First-principles data

Within r2SCAN, Pb3Zn2Se5 (C2/m) is found to have an electron effective mass m* of 0.17 m₀. MgCdZn4Te6 (P3m1) was studied in PBEsol, where its electron effective mass m* equals 0.09 m₀. YGaTe3 (Cmc2_1, orthorhombic) was studied in r2SCAN+D3(BJ), where its electron effective mass m* equals 0.28 m₀. CsCaCO3F (P-6m2, hexagonal) was studied in r2SCAN+D4, where its electron effective mass m* equals 0.52 m₀. Within mTASK, InAl5As4Sb2 (P3m1, trigonal) (remark: doubtful) is found to have an electron effective mass m* of 0.23 m₀. Within PBEsol, YAgSSe (R-3m, rhombohedral) is found to have an electron effective mass m* of 0.30 m₀. NaCa2InCl6 (R3) was studied in HLE17, where its electron effective mass m* equals 1.28 m₀. Within HSE06, KAgPo (P4/nmm, tetragonal) is found to have an electron effective mass m* of 0.10 m₀. Within HSE06, Mg2ZnN2 (C2/m, monoclinic) is found to have an electron effective mass m* of 0.22 m₀. LiNbOsPb (F-43m, cubic) was studied in MS2, where its electron effective mass m* equals 0.44 m₀. TiZr2S3Se3 (P3m1, trigonal) was studied in rVV10 (remark: doubtful: the gap is so narrow that the bands may be inverted), where its electron effective mass m* equals 0.84 m₀. Within TASK, HgZn5S6 (P3m1) is found to have an electron effective mass m* of 0.31 m₀. Na2Li2ZrO4 (C2/m) was studied in TASK (remark: doubtful), where its electron effective mass m* equals 1.43 m₀. Mg2CdZnSe4 (Pmm2, orthorhombic) was studied in r2SCAN, where its electron effective mass m* equals 0.17 m₀. Within PBEsol, Hf3ZrO8 (P2/m, monoclinic) is found to have an electron effective mass m* of 0.86 m₀. Within r2SCAN+D4, KLiCdO2 (P3m1, trigonal) is found to have an electron effective mass m* of 0.34 m₀. Al5PAsSb3 (Imm2) was studied in PBEsol, where its electron effective mass m* equals 0.32 m₀. calcium fluosilicate (R-3, rhombohedral) was studied in PBEsol, where its electron effective mass m* equals 0.61 m₀. Within PBEsol, KYIn2I2Cl4 (P1, triclinic) (remark: doubtful: two programs disagree under PBEsol) is found to have an electron effective mass m* of 1.66 m₀. HfZrRh2As2 (R3m, rhombohedral) was studied in r2SCAN (remark: doubtful: two programs disagree under PBEsol), where its electron effective mass m* equals 0.54 m₀. Rb3MoO3F3 (R3) was studied in LDA, where its electron effective mass m* equals 2.57 m₀. FrAu2CuS2 (C2/m, monoclinic) was studied in r2SCAN, where its electron effective mass m* equals 0.35 m₀. PbHg2MgTe3S (P1, triclinic) was studied in PBEsol, where its electron effective mass m* equals 0.44 m₀. Within TM, ZnTiIrGa (F-43m) is found to have an electron effective mass m* of 1.69 m₀.